DFT results

Crystal & Symmetry & System & Theory & Remark & Energy relative to the C2 ordering with 67% unlike pairs [meV/atom] \\
\hline
monoclinic selenium disulfide & C2, No. 5 & ordered, space group P1, 67% unlike pairs & HSEsol & doubtful: it includes the strain energy of another functional's geometry & -0.055 \\
monoclinic GeSiS$_2$Se$_2$ & C2, No. 5 & ordered, space group C2, 50% unlike pairs & DFT (LDA) & - & 2.437 \\